First-principles data

PBEsol predicts that NaBaAgSnSe4 [I-4, no. 82] (remark: without LO-TO splitting) has an ω_max(Γ) of 230 cm^-1. PBEsol predicts that Ga2Si2O7 [C2/m] (remark: without LO-TO splitting) has an ω_max(Γ) of 1192 cm^-1. PBEsol gives CaMgLa2 [P4/mmm, no. 123] (remark: without LO-TO splitting) an ω_max(Γ) of 208 cm^-1. PBEsol predicts that Cd3ZnS2Te2 [P3m1] (remark: without LO-TO splitting) has an ω_max(Γ) of 303 cm^-1.